Computed values

crystal  space group  method  (ρλ)_max (worst transport axis) [×10⁻¹⁶ Ω m²]
GaNb2B  P63/mmc  r²SCAN  27.0
ThSi2-type uranium disilicide  -  r²SCAN  28.8